| Formula | Symmetry | Case | Theory | Remark | Calculated smallest direct gap [eV] |
|---|---|---|---|---|---|
| Sr2AuN(010) slab | P2_1/m, monoclinic | 7.8 Å thick film | HISS | doubtful: the gap is so narrow that the bands may be crossed or inverted | 0.112 |